cinnabar-type HgSe (space group P3₂21, trigonal), -1.5% biaxial strain in the (11-20) plane by MACE-MPA-0+D3(BJ) (machine-learned potential) -> energy difference ΔE with respect to the unstrained lattice 2.253 meV per atom, mean in-plane stress (negative in compression) -0.923 GPa
Au₃Cu₅ (space group Cmmm, orthorhombic), -1.2% biaxial strain in the (001) plane by EAM (force field) -> energy difference ΔE with respect to the unstrained lattice 1.918 meV per atom, mean in-plane stress (negative in compression) -1.946 GPa
In₂BP₃ (space group I-4m2, tetragonal), +1.5% uniaxial strain along [001] by r2SCAN -> energy difference ΔE with respect to the unstrained lattice 1.689 meV per atom, uniaxial stress σ (positive in tension) 1.844 GPa
InGa₆P₇ (space group Imm2, orthorhombic), +2.4% biaxial strain in the (001) plane by MACE-MPA-0 (machine-learned potential) -> energy difference ΔE with respect to the unstrained lattice 8.822 meV per atom, mean in-plane stress (negative in compression) 2.626 GPa
ordered In₀.₈Al₀.₂N (space group R3m, rhombohedral), -4.5% uniaxial strain along [1-100] by r2SCAN -> energy difference ΔE with respect to the unstrained lattice 14.93 meV per atom, uniaxial stress σ (positive in tension) -6.898 GPa
BiSbO₃ (space group Pna2₁, orthorhombic), +1.5% uniaxial strain along [100] by SevenNet-0 (machine-learned potential) -> energy difference ΔE with respect to the unstrained lattice 0.552 meV per atom, uniaxial stress σ (positive in tension) 0.644 GPa
Al5AsSb4 (space group R3m), -2.4% biaxial strain in the (0001) plane, other dimensions held by r2SCAN -> energy difference ΔE with respect to the unstrained lattice 15.47 meV per atom, mean in-plane stress (negative in compression) -3.857 GPa
ordered CdS₀.₂₅Se₀.₂₅Te₀.₅ (space group R3m, rhombohedral), +0.5% biaxial strain in the (0001) plane by PBEsol -> energy difference ΔE with respect to the unstrained lattice 0.361 meV per atom, mean in-plane stress (negative in compression) 0.387 GPa